[MACE-MPA-0 (machine-learned potential)] strontium gallate (SrGa2O4) (Fd-3m): lowest optical phonon frequency at Γ (imaginary shown as negative) = 78.76 cm-1
[optB88-vdW] blue gold (AuIn2), +1.5% axial strain along [110] at fixed cross-section (remark: without LO-TO splitting): highest Γ-point phonon frequency = 114 cm-1
[HSE06] F2Fe2OPb2S2 (I4/mmm), (001)-plane biaxial strain: -3%: volume per atom = 16 Å^3/atom
[HSE06] Ta5Rh (P4/mmm), +1% biaxial strain in the (001) plane: volume per atom = 17 Å^3/atom
[SevenNet-0+D3(BJ) (machine-learned potential)] AsCsMg4P2 (P4/mmm): Voigt–Reuss–Hill shear modulus = 15.39 GPa, aggregate Young's modulus Y (VRH) = 37.35 GPa, C11 = 82.71 GPa, C12 = 17.94 GPa, C13 = 7.17 GPa, C33 = 18.07 GPa
[PET-OMat-S (machine-learned potential)] BiInSe3 (P21/m): volume per atom = 29 Å^3/atom
[HSE06] F6IrSn (R-3) (remark: doubtful: it relaxed to a cell whose proportions differ from the given one's by over 8%): ΔEf = -1.8 eV/atom
[HSE06] MgCd3SeSTe2 (Pm): theoretical electronic band gap = 1.6 eV